DFT results

AgCN4H4 (P-1), neutral H vacancy (site 4 of 4), 40-atom cell by rVV10 => total spin moment per cell 1 Bohr magnetons
In2AlPAs2 (P3m1), Ge substituting for Al (next to 1 As and 3 P), 1 in 8 by PBEsol (remark: doubtful: the moment doesn't fit the electron count, so bands are partly filled on this k-mesh) => total spin moment per cell 0.701 Bohr magnetons, maximum site-projected spin moment 0.107 Bohr magnetons